decomposition of adsorbed CCHCHCC to adsorbed CCHCHC and adsorbed atomic carbon on the Ir(211) surface by rev-vdW-DF2 (remark: the barrier may be too low, as DFT didn't follow the whole path) → carbon–carbon distance in the transition structure (bond being broken) 2.39 Å, absolute value of the transition-state imaginary frequency, frozen slab 31 cm-1, net adsorbate charge at the transition state from Bader analysis -0.91 e, zero-point vibrational energy correction to the forward reaction barrier -0.08 eV
CCCC* → 2 C2* on Mo(110) by rev-vdW-DF2 → carbon–carbon distance in the transition structure (bond being broken) 1.91 Å, absolute value of the transition-state imaginary frequency, frozen slab 380 cm-1, net adsorbate charge at the transition state from Bader analysis -2.50 e, zero-point vibrational energy correction to the forward reaction barrier -0.04 eV
decomposition of adsorbed CCO to adsorbed CO and adsorbed atomic carbon on the Ru(0001) surface by rev-vdW-DF2 → carbon–carbon distance in the transition structure (bond being broken) 1.76 Å, absolute value of the transition-state imaginary frequency, frozen slab 399 cm-1, net adsorbate charge at the transition state from Bader analysis -0.71 e, zero-point vibrational energy correction to the forward reaction barrier -0.06 eV
decomposition of adsorbed CCHC to adsorbed CHC and adsorbed atomic carbon on the Rh(211) surface by rev-vdW-DF2 → carbon–carbon distance in the transition structure (bond being broken) 1.80 Å, absolute value of the transition-state imaginary frequency, frozen slab 344 cm-1, net adsorbate charge at the transition state from Bader analysis -0.82 e, zero-point vibrational energy correction to the forward reaction barrier -0.07 eV